formula  symmetry  system  theory  CQ(¹¹B) [MHz]  Voronoi spin population of the atom [electrons]
h-BN  P63/mmc, No. 194  complex formed by Al substituting for B and a B-on-N antisite defect, at the measured lattice, charge +3, spin 1/2, about Cs symmetry, nucleus: B with 3 N at 1.42 to 1.51 Å, 2.55 Å from the atom with the most spin, mean of 2 alike  r²SCAN on HSE06 geometries  3.69  0.015